Computed values

compound	space group	functional	result
hexagonal GaMoNbC	P63mc	r2SCAN	interband ε2 (0.5 eV) 19; interband ε2 (0.75 eV) 21; interband ε2 (1 eV) 56; interband ε2 (1.25 eV) 38; interband ε2 (1.5 eV) 22; interband ε2 (2 eV) 14
tetragonal Ir4Sr2SbAs3	P-4m2	r2SCAN	interband ε2 (3 eV) 8.1; interband ε2 (5 eV) 7.8
tetragonal RuLaAsF	P4/nmm	r2SCAN	interband ε2 (3 eV) 6.7; interband ε2 (5 eV) 8.6
hexagonal CuSe2	P63/mmc	r2SCAN	interband ε2 (0.5 eV) 35; interband ε2 (0.75 eV) 17; interband ε2 (1 eV) 11; interband ε2 (1.25 eV) 9.1; interband ε2 (1.5 eV) 11; interband ε2 (2 eV) 17
tetragonal ZnFeMn2	P4mm	r2SCAN	interband ε2 (0.5 eV) 109; interband ε2 (0.75 eV) 60; interband ε2 (1 eV) 51; interband ε2 (1.25 eV) 40; interband ε2 (1.5 eV) 30; interband ε2 (2 eV) 16
monoclinic Zn2Pd2La	C2/m	r2SCAN	interband ε2 (0.5 eV) 66; interband ε2 (0.75 eV) 49; interband ε2 (1 eV) 34; interband ε2 (1.25 eV) 25; interband ε2 (1.5 eV) 21; interband ε2 (2 eV) 12
monoclinic AgPd8As2	C2/m	r2SCAN	interband ε2 (0.5 eV) 72; interband ε2 (0.75 eV) 45; interband ε2 (1 eV) 37; interband ε2 (1.25 eV) 28; interband ε2 (1.5 eV) 24; interband ε2 (2 eV) 17
Sr4Mg3Ir2	C2/m	r2SCAN	interband ε2 (0.5 eV) 61; interband ε2 (0.75 eV) 39; interband ε2 (1 eV) 25; interband ε2 (1.25 eV) 20; interband ε2 (1.5 eV) 18; interband ε2 (2 eV) 9.9
SrIr	Cmcm	r2SCAN	interband ε2 (3 eV) 12; interband ε2 (5 eV) 6.0
IrAgZn2	Fm-3m	r2SCAN	interband ε2 (0.5 eV) 41; interband ε2 (0.75 eV) 19; interband ε2 (1 eV) 19; interband ε2 (1.25 eV) 17; interband ε2 (1.5 eV) 13; interband ε2 (2 eV) 14
tetragonal La4SbTe7	P-4m2	r2SCAN+rVV10	interband ε2 (3 eV) 9.7; interband ε2 (5 eV) 11
orthorhombic In2Ag3Ba	Cmcm	r2SCAN	interband ε2 (0.5 eV) 75; interband ε2 (0.75 eV) 51; interband ε2 (1 eV) 39; interband ε2 (1.25 eV) 33; interband ε2 (1.5 eV) 21; interband ε2 (2 eV) 14
monoclinic Sn4In2Sr3	C2/m	r2SCAN	interband ε2 (0.5 eV) 28; interband ε2 (0.75 eV) 12; interband ε2 (1 eV) 9.9; interband ε2 (1.25 eV) 11; interband ε2 (1.5 eV) 13; interband ε2 (2 eV) 16
hexagonal Ti	P6/mmm	r2SCAN	interband ε2 (0.5 eV) 85; interband ε2 (0.75 eV) 47; interband ε2 (1 eV) 35; interband ε2 (1.25 eV) 31; interband ε2 (1.5 eV) 26; interband ε2 (2 eV) 28
monoclinic BiAl2Ga4	C2/m	r2SCAN	interband ε2 (0.5 eV) 173; interband ε2 (0.75 eV) 134; interband ε2 (1 eV) 105; interband ε2 (1.25 eV) 73; interband ε2 (1.5 eV) 54; interband ε2 (2 eV) 27
orthorhombic Cu2NiHf3	Cmmm	r2SCAN	interband ε2 (0.5 eV) 77; interband ε2 (0.75 eV) 42; interband ε2 (1 eV) 35; interband ε2 (1.25 eV) 22; interband ε2 (1.5 eV) 17; interband ε2 (2 eV) 14
tetragonal Ga2InMg	P4/mmm	r2SCAN	interband ε2 (3 eV) 6.9; interband ε2 (5 eV) 1.5
orthorhombic Au6AgCa3Ge4	Imm2	r2SCAN	interband ε2 (3 eV) 15; interband ε2 (5 eV) 5.0
orthorhombic Sn2CaTe4	Cmcm	r2SCAN+rVV10	interband ε2 (3 eV) 19; interband ε2 (5 eV) 6.0
tetragonal ZnFe7	I4/mmm	r2SCAN	interband ε2 (3 eV) 17; interband ε2 (5 eV) 5.4
Eu3PbN	Pm-3m	r2SCAN+rVV10	interband ε2 (0.5 eV) 17; interband ε2 (0.75 eV) 8.2; interband ε2 (1 eV) 7.2; interband ε2 (1.25 eV) 8.6; interband ε2 (1.5 eV) 9.7; interband ε2 (2 eV) 13
tetragonal AlPd6La	P4/mmm	r2SCAN	interband ε2 (0.5 eV) 12; interband ε2 (0.75 eV) 25; interband ε2 (1 eV) 30; interband ε2 (1.25 eV) 36; interband ε2 (1.5 eV) 29; interband ε2 (2 eV) 26
tetragonal TaInBiO6	P42nm	r2SCAN	interband ε2 (3 eV) 1.2; interband ε2 (5 eV) 1.4
monoclinic W3Nb2B2	C2/m	r2SCAN	interband ε2 (3 eV) 20; interband ε2 (5 eV) 16
rhombohedral Al3InPd4	R3	r2SCAN	interband ε2 (0.5 eV) 20; interband ε2 (0.75 eV) 57; interband ε2 (1 eV) 34; interband ε2 (1.25 eV) 28; interband ε2 (1.5 eV) 26; interband ε2 (2 eV) 16
Sr2ScMg3Sn4	P-4m2	r2SCAN	interband ε2 (3 eV) 14; interband ε2 (5 eV) 5.5
hexagonal Rh3V	P63/mmc	r2SCAN	interband ε2 (3 eV) 27; interband ε2 (5 eV) 7.5
tetragonal AlFe5Si4	P4/mmm	r2SCAN	interband ε2 (0.5 eV) 12; interband ε2 (0.75 eV) 6.0; interband ε2 (1 eV) 5.5; interband ε2 (1.25 eV) 8.7; interband ε2 (1.5 eV) 13; interband ε2 (2 eV) 16
YHf4N6	Cmcm	r2SCAN	interband ε2 (3 eV) 1.0; interband ε2 (5 eV) 8.1
Pd3Ag2Sb2	R-3m	r2SCAN	interband ε2 (3 eV) 12; interband ε2 (5 eV) 7.8
Zr10Bi7	P-31m	r2SCAN	interband ε2 (0.5 eV) 67; interband ε2 (0.75 eV) 46; interband ε2 (1 eV) 38; interband ε2 (1.25 eV) 31; interband ε2 (1.5 eV) 27; interband ε2 (2 eV) 17
AcIrAsO	P4/nmm	r2SCAN	interband ε2 (0.5 eV) 3.5; interband ε2 (0.75 eV) 4.4; interband ε2 (1 eV) 4.5; interband ε2 (1.25 eV) 6.7; interband ε2 (1.5 eV) 6.0; interband ε2 (2 eV) 4.0